Simulation summary

r2SCAN run on Cu2SnSeS2 [Cmc21] finished: partial DOS of Cu 3d states at EF per eV and Cu atom = 0.006, partial DOS of Sn 5s states at EF per eV and Sn atom = 0.00, partial DOS of Sn 5p states at EF per eV and Sn atom = 0.00, partial DOS of Se 4p states at EF per eV and Se atom = 0.003, partial DOS of S 3p states at EF per eV and S atom = 0.005
r2SCAN run on WFe4Pt [F-43m] finished: partial DOS of W 5d states at EF per eV and W atom = 0.85, partial DOS of Fe 3d states at EF per eV and Fe atom = 0.63, partial DOS of Pt 5d states at EF per eV and Pt atom = 0.31
r2SCAN run on ZrRh [Pm-3m] finished: partial DOS of Zr 4d states at EF per eV and Zr atom = 0.89, partial DOS of Rh 4d states at EF per eV and Rh atom = 0.71
r2SCAN run on Sc2HfPd5 [Pbam] finished: partial DOS of Sc 3d states at EF per eV and Sc atom = 0.52, partial DOS of Hf 5d states at EF per eV and Hf atom = 0.99, partial DOS of Pd 4d states at EF per eV and Pd atom = 0.19
r2SCAN run on NaPdPu2S4 [Cmcm] finished: partial DOS of Pd 4d states at EF per eV and Pd atom = 0.46, partial DOS of Pu 6d states at EF per eV and Pu atom = 0.088, partial DOS of Pu 5f states at EF per eV and Pu atom = 1.97, partial DOS of S 3p states at EF per eV and S atom = 0.13
r2SCAN run on FePd3Zn2 [P4/mmm] finished: partial DOS of Fe 3d states at EF per eV and Fe atom = 1.33, partial DOS of Pd 4d states at EF per eV and Pd atom = 0.18, partial DOS of Zn 3d states at EF per eV and Zn atom = 0.007
r2SCAN run on CoPd2Se4 [C2/m] finished: partial DOS of Co 3d states at EF per eV and Co atom = 0.55, partial DOS of Pd 4d states at EF per eV and Pd atom = 0.35, partial DOS of Se 4p states at EF per eV and Se atom = 0.39
r2SCAN run on Mg8Ir2Bi [Cm] finished: partial DOS of Ir 5d states at EF per eV and Ir atom = 0.35, partial DOS of Bi 6s states at EF per eV and Bi atom = 0.024, partial DOS of Bi 6p states at EF per eV and Bi atom = 0.30